Simulation summary

According to r2SCAN+rVV10, zirconium tantalum oxide glass (Zr₀.₅₇Ta₀.₄₃O₂.₂₁₅) (remark: a learned potential made the glass) has a glass-limit thermal conductivity at 300 K from Cahill's formula of 0.92 W/m-K, a high-temperature limit of the Cahill-Pohl minimum thermal conductivity of 1.0 W/m-K, a vL of 4.92 km s⁻¹ and a shear wave velocity of 2.58 km s⁻¹.

At the r2SCAN+rVV10 level, SiC₁.₁₇₄ glass (ρ = 2.598 g/cm³) (remark: a learned potential made the glass; the glass is under strong stress) shows a glass-limit thermal conductivity at 300 K from Cahill's formula of 1.6 W/m-K, a high-temperature limit of the Cahill-Pohl minimum thermal conductivity of 2.4 W/m-K, a vL of 9.99 km s⁻¹ and a shear wave velocity of 6.42 km s⁻¹.

According to r2SCAN+rVV10, amorphous Si88H12 at 2.281 g/cm³ (remark: a learned potential made the glass) has a glass-limit thermal conductivity at 300 K from Cahill's formula of 1.1 W/m-K, a high-temperature limit of the Cahill-Pohl minimum thermal conductivity of 1.3 W/m-K, a vL of 7.56 km s⁻¹ and a shear wave velocity of 4.27 km s⁻¹.

At the r2SCAN+rVV10 level, In-Mg-O glass (cation ratio In:Mg = 92:8) (remark: a learned potential made the glass) shows a glass-limit thermal conductivity at 300 K from Cahill's formula of 0.91 W/m-K, a high-temperature limit of the Cahill-Pohl minimum thermal conductivity of 1.0 W/m-K, a vL of 5.10 km s⁻¹ and a shear wave velocity of 2.53 km s⁻¹.

At the r2SCAN+rVV10 level, Te-Ge-Sb glass (13 at.% Ge and 9 at.% Sb, balance Te) (remark: a learned potential made the glass; its conductivities tend to be high) shows a glass-limit thermal conductivity at 300 K from Cahill's formula of 0.23 W/m-K, a high-temperature limit of the Cahill-Pohl minimum thermal conductivity of 0.23 W/m-K, a vL of 2.17 km s⁻¹ and a shear wave velocity of 1.16 km s⁻¹.

At the r2SCAN+rVV10 level, aluminum zirconium titanium oxide glass (Al₀.₆₁Zr₀.₂₅Ti₀.₁₄O₁.₆₉₅) (remark: a learned potential made the glass) shows a glass-limit thermal conductivity at 300 K from Cahill's formula of 1.3 W/m-K, a high-temperature limit of the Cahill-Pohl minimum thermal conductivity of 1.6 W/m-K, a vL of 6.88 km s⁻¹ and a shear wave velocity of 3.74 km s⁻¹.

At the r2SCAN+rVV10 level, aluminum niobium oxide glass (Al₀.₆₁Nb₀.₃₉O₁.₈₉) (remark: a learned potential made the glass) shows a glass-limit thermal conductivity at 300 K from Cahill's formula of 1.2 W/m-K, a high-temperature limit of the Cahill-Pohl minimum thermal conductivity of 1.4 W/m-K, a vL of 6.46 km s⁻¹ and a shear wave velocity of 3.51 km s⁻¹.

According to r2SCAN+rVV10, amorphous As12Te50Se38 (remark: a learned potential made the glass; its conductivities tend to be high) has a glass-limit thermal conductivity at 300 K from Cahill's formula of 0.23 W/m-K, a high-temperature limit of the Cahill-Pohl minimum thermal conductivity of 0.24 W/m-K, a vL of 2.13 km s⁻¹ and a shear wave velocity of 1.11 km s⁻¹.

At the r2SCAN+rVV10 level, amorphous C57H25Si18 at 2.700 g/cm³ (remark: a learned potential made the glass; the glass is under strong stress) shows a glass-limit thermal conductivity at 300 K from Cahill's formula of 1.9 W/m-K, a high-temperature limit of the Cahill-Pohl minimum thermal conductivity of 3.5 W/m-K, a vL of 11.2 km s⁻¹ and a shear wave velocity of 6.35 km s⁻¹.

According to r2SCAN+rVV10, Te-Ge-Sb-Se glass (37 at.% Ge, 14 at.% Sb and 10 at.% Se, balance Te) (remark: a learned potential made the glass; its conductivities tend to be high) has a glass-limit thermal conductivity at 300 K from Cahill's formula of 0.30 W/m-K, a high-temperature limit of the Cahill-Pohl minimum thermal conductivity of 0.31 W/m-K, a vL of 2.58 km s⁻¹ and a shear wave velocity of 1.43 km s⁻¹.

At the r2SCAN+rVV10 level, amorphous Ga30In29Sn29Zn12 oxide (remark: a learned potential made the glass) shows a glass-limit thermal conductivity at 300 K from Cahill's formula of 0.95 W/m-K, a high-temperature limit of the Cahill-Pohl minimum thermal conductivity of 1.1 W/m-K, a vL of 5.09 km s⁻¹ and a shear wave velocity of 2.59 km s⁻¹.

According to r2SCAN+rVV10, silicon phosphorus aluminum oxide glass (Si₀.₆P₀.₃Al₀.₁O₂.₁) (remark: a learned potential made the glass) has a glass-limit thermal conductivity at 300 K from Cahill's formula of 0.98 W/m-K, a high-temperature limit of the Cahill-Pohl minimum thermal conductivity of 1.1 W/m-K, a vL of 5.38 km s⁻¹ and a shear wave velocity of 3.20 km s⁻¹.